Calculated properties

Compound & Symmetry & Case & Functional & Mean outward shift of the defect site's first shell of neighbours [Å] & Largest shift of a host atom [Å] \\
\hline
cubic Mn2Rh6B & Fm-3m & neutral boron vacancy, 36-atom supercell & r2SCAN & -0.109 & 0.109 \\